ordered Zr0.5Ti0.5Si0.5Ge0.5 [Pmm2], superlattice with 2/2 periodicity by DFT-PBEsol => average distance between Si and its 12 nearest neighbours 2.855 angstrom